First-principles data

Zr$_{5}$InBi$_{3}$ [P6$_{3}$/mcm] by r2SCAN meta-GGA => elastic stiffness constant C$_{11}$ 180 GPa, elastic stiffness constant C$_{12}$ 72.5 GPa, elastic stiffness constant C$_{13}$ 52.1 GPa, elastic stiffness constant C$_{33}$ 217 GPa, elastic stiffness constant C$_{44}$ 48.5 GPa
CaIn2Te4 [Cccm] by r2SCAN+rVV10 => elastic stiffness constant C$_{44}$ 4.3 GPa, elastic stiffness constant C$_{55}$ 15.6 GPa, elastic stiffness constant C$_{66}$ 18.3 GPa
C$_{28}$H$_{22}$N$_{2}$O$_{18}$Sm$_{2}$ [P$\bar{1}$] by r2SCAN+rVV10 => elastic stiffness constant C$_{24}$ -4.6 GPa, elastic stiffness constant C$_{25}$ 7.4 GPa, elastic stiffness constant C$_{26}$ 0.4 GPa, elastic stiffness constant C$_{34}$ -18.0 GPa, elastic stiffness constant C$_{35}$ 27.2 GPa, elastic stiffness constant C$_{36}$ -12.2 GPa
Nb$_{2}$NiRh [P4/mmm] by r2SCAN meta-GGA => elastic stiffness constant C$_{11}$ 254 GPa, elastic stiffness constant C$_{12}$ 222 GPa, elastic stiffness constant C$_{13}$ 171 GPa, elastic stiffness constant C$_{33}$ 345 GPa, elastic stiffness constant C$_{44}$ 108 GPa, elastic stiffness constant C$_{66}$ 105 GPa
C$_{24}$H$_{26}$N$_{4}$O$_{6}$S$_{2}$ [P$\bar{1}$] by r2SCAN+rVV10 => elastic stiffness constant C$_{45}$ 4.5 GPa, elastic stiffness constant C$_{46}$ -4.2 GPa, elastic stiffness constant C$_{56}$ -4.0 GPa
Ta5Nb5Si6 [Cm] by r2SCAN meta-GGA => elastic stiffness constant C$_{44}$ 95.7 GPa, elastic stiffness constant C$_{55}$ 138 GPa, elastic stiffness constant C$_{66}$ 94.5 GPa, elastic stiffness constant C$_{15}$ 0.7 GPa, elastic stiffness constant C$_{25}$ 0.2 GPa, elastic stiffness constant C$_{35}$ 1.2 GPa
K2NiMo2O8 [Cmce] by r2SCAN+U => elastic stiffness constant C$_{11}$ 83.8 GPa, elastic stiffness constant C$_{12}$ 17.8 GPa, elastic stiffness constant C$_{13}$ 39.4 GPa, elastic stiffness constant C$_{22}$ 64.9 GPa, elastic stiffness constant C$_{23}$ 20.7 GPa, elastic stiffness constant C$_{33}$ 86.8 GPa
ZnBaTe₂O₇ [Ama2] by r2SCAN meta-GGA => elastic stiffness constant C$_{11}$ 232 GPa, elastic stiffness constant C$_{12}$ 53.6 GPa, elastic stiffness constant C$_{13}$ 59.7 GPa, elastic stiffness constant C$_{22}$ 100 GPa, elastic stiffness constant C$_{23}$ 32.6 GPa, elastic stiffness constant C$_{33}$ 245 GPa
La$_{2}$YBi$_{2}$ [P4/mbm] by r2SCAN+rVV10 => elastic stiffness constant C$_{11}$ 93.9 GPa, elastic stiffness constant C$_{12}$ 34.2 GPa, elastic stiffness constant C$_{13}$ 35.4 GPa, elastic stiffness constant C$_{33}$ 86.2 GPa, elastic stiffness constant C$_{44}$ 41.9 GPa, elastic stiffness constant C$_{66}$ 36.3 GPa
Au6Ge2Sb [C2/m] by r2SCAN meta-GGA => elastic stiffness constant C$_{44}$ 16.5 GPa, elastic stiffness constant C$_{55}$ 13.0 GPa, elastic stiffness constant C$_{66}$ 43.2 GPa, elastic stiffness constant C$_{15}$ 0.0 GPa, elastic stiffness constant C$_{25}$ 3.8 GPa, elastic stiffness constant C$_{35}$ -8.7 GPa
LiBaZr$_{2}$F$_{11}$ [I4/m] by r2SCAN meta-GGA => elastic stiffness constant C$_{16}$ -28.1 GPa
CrP2S7 [C2] by r2SCAN+rVV10 => elastic stiffness constant C$_{11}$ 78.8 GPa, elastic stiffness constant C$_{12}$ 24.3 GPa, elastic stiffness constant C$_{13}$ 7.2 GPa, elastic stiffness constant C$_{22}$ 46.5 GPa, elastic stiffness constant C$_{23}$ 6.4 GPa, elastic stiffness constant C$_{33}$ 20.7 GPa
Ba$_{2}$NiRhO$_{6}$ [Fm$\bar{3}$m] by r2SCAN+U => elastic stiffness constant C$_{11}$ 218 GPa, elastic stiffness constant C$_{12}$ 100 GPa, elastic stiffness constant C$_{44}$ 86.4 GPa
Pd$_{2}$AuZn [P4/mmm] by r2SCAN meta-GGA => elastic stiffness constant C$_{11}$ 203 GPa, elastic stiffness constant C$_{12}$ 128 GPa, elastic stiffness constant C$_{13}$ 155 GPa, elastic stiffness constant C$_{33}$ 190 GPa, elastic stiffness constant C$_{44}$ 79.8 GPa, elastic stiffness constant C$_{66}$ 61.4 GPa
Ca$_{2}$HgO$_{2}$Br$_{2}$ [C2/m] by r2SCAN meta-GGA => elastic stiffness constant C$_{46}$ 7.0 GPa
CoRhSe4 [P2/m] by r2SCAN+rVV10 => elastic stiffness constant C$_{44}$ 29.4 GPa, elastic stiffness constant C$_{55}$ 17.0 GPa, elastic stiffness constant C$_{66}$ 20.5 GPa, elastic stiffness constant C$_{15}$ -0.7 GPa, elastic stiffness constant C$_{25}$ -7.4 GPa, elastic stiffness constant C$_{35}$ 5.1 GPa
BaCa(BO$_{3}$)F [Cm] by r2SCAN meta-GGA => elastic stiffness constant C$_{46}$ 1.1 GPa
Ni$_{2}$Fe$_{3}$W(PO$_{4}$)$_{6}$ [R3] by r2SCAN+U => elastic stiffness constant C$_{11}$ 252 GPa, elastic stiffness constant C$_{12}$ 121 GPa, elastic stiffness constant C$_{13}$ 93.0 GPa, elastic stiffness constant C$_{33}$ 199 GPa, elastic stiffness constant C$_{44}$ 50.6 GPa, elastic stiffness constant C$_{14}$ -0.7 GPa
Pb$_{3}$Zr$_{2}$TiO$_{9}$ [Cm] by r2SCAN meta-GGA => elastic stiffness constant C$_{11}$ 198 GPa, elastic stiffness constant C$_{12}$ 75.7 GPa, elastic stiffness constant C$_{13}$ 112 GPa, elastic stiffness constant C$_{22}$ 242 GPa, elastic stiffness constant C$_{23}$ 99.6 GPa, elastic stiffness constant C$_{33}$ 130 GPa
BaLaMnNbO$_{6}$ [P1] by r2SCAN+U => elastic stiffness constant C$_{45}$ -4.0 GPa, elastic stiffness constant C$_{46}$ 1.5 GPa, elastic stiffness constant C$_{56}$ -10.0 GPa
NiIn2SnO6 [R3] by r2SCAN+U => elastic stiffness constant C$_{15}$ -1.4 GPa
Lu$_{2}$TiO$_{5}$ [C2/c] by r2SCAN meta-GGA => elastic stiffness constant C$_{44}$ 48.5 GPa, elastic stiffness constant C$_{55}$ 68.7 GPa, elastic stiffness constant C$_{66}$ 73.8 GPa, elastic stiffness constant C$_{15}$ 22.9 GPa, elastic stiffness constant C$_{25}$ 23.8 GPa, elastic stiffness constant C$_{35}$ -18.3 GPa
Ge$_{2}$WF$_{8}$ [P$\bar{1}$] by r2SCAN+U+rVV10 => elastic stiffness constant C$_{11}$ 29.7 GPa, elastic stiffness constant C$_{12}$ 11.1 GPa, elastic stiffness constant C$_{13}$ 8.0 GPa, elastic stiffness constant C$_{22}$ 53.5 GPa, elastic stiffness constant C$_{23}$ 30.7 GPa, elastic stiffness constant C$_{33}$ 45.4 GPa
HoP$_{5}$ [P2$_{1}$/m] by r2SCAN meta-GGA => elastic stiffness constant C$_{11}$ 119 GPa, elastic stiffness constant C$_{12}$ 38.3 GPa, elastic stiffness constant C$_{13}$ 34.4 GPa, elastic stiffness constant C$_{22}$ 181 GPa, elastic stiffness constant C$_{23}$ 36.4 GPa, elastic stiffness constant C$_{33}$ 152 GPa
ordered BaMg$_{0.5}$Zn$_{1.5}$Ge$_{2}$ [P$\bar{4}$m2] by r2SCAN meta-GGA => elastic stiffness constant C$_{11}$ 98.6 GPa, elastic stiffness constant C$_{12}$ 39.5 GPa, elastic stiffness constant C$_{13}$ 35.6 GPa, elastic stiffness constant C$_{33}$ 100 GPa, elastic stiffness constant C$_{44}$ 50.5 GPa, elastic stiffness constant C$_{66}$ 39.9 GPa
WAl$_{2}$ [Cmcm] by r2SCAN meta-GGA => elastic stiffness constant C$_{44}$ 138 GPa, elastic stiffness constant C$_{55}$ 192 GPa, elastic stiffness constant C$_{66}$ 122 GPa
Cu6Zn5Al [Cmmm] by r2SCAN meta-GGA => elastic stiffness constant C$_{11}$ 245 GPa, elastic stiffness constant C$_{12}$ 35.4 GPa, elastic stiffness constant C$_{13}$ 127 GPa, elastic stiffness constant C$_{22}$ 244 GPa, elastic stiffness constant C$_{23}$ 127 GPa, elastic stiffness constant C$_{33}$ 154 GPa
Ba6Nb5S17 [P1] by r2SCAN+rVV10 => elastic stiffness constant C$_{45}$ 0.4 GPa, elastic stiffness constant C$_{46}$ 4.9 GPa, elastic stiffness constant C$_{56}$ 5.3 GPa
ordered Ba$_{0.5}$Sr$_{0.5}$PdIn$_{2}$ [Amm2] by r2SCAN meta-GGA => elastic stiffness constant C$_{44}$ 23.1 GPa, elastic stiffness constant C$_{55}$ 21.0 GPa, elastic stiffness constant C$_{66}$ 44.3 GPa
Ga$_{3}$Sn$_{4}$ [C2/m] by r2SCAN meta-GGA => elastic stiffness constant C$_{11}$ 83.1 GPa, elastic stiffness constant C$_{12}$ 37.2 GPa, elastic stiffness constant C$_{13}$ 43.9 GPa, elastic stiffness constant C$_{22}$ 84.8 GPa, elastic stiffness constant C$_{23}$ 45.7 GPa, elastic stiffness constant C$_{33}$ 77.0 GPa
Sc2C [R-3m] by r2SCAN meta-GGA => elastic stiffness constant C$_{11}$ 212 GPa, elastic stiffness constant C$_{12}$ 61.6 GPa, elastic stiffness constant C$_{13}$ 26.8 GPa, elastic stiffness constant C$_{33}$ 139 GPa, elastic stiffness constant C$_{44}$ 26.5 GPa, elastic stiffness constant C$_{14}$ -7.8 GPa
ZrNbC2 [R-3m] by r2SCAN meta-GGA => elastic stiffness constant C$_{11}$ 526 GPa, elastic stiffness constant C$_{12}$ 133 GPa, elastic stiffness constant C$_{13}$ 154 GPa, elastic stiffness constant C$_{33}$ 511 GPa, elastic stiffness constant C$_{44}$ 213 GPa, elastic stiffness constant C$_{14}$ 25.6 GPa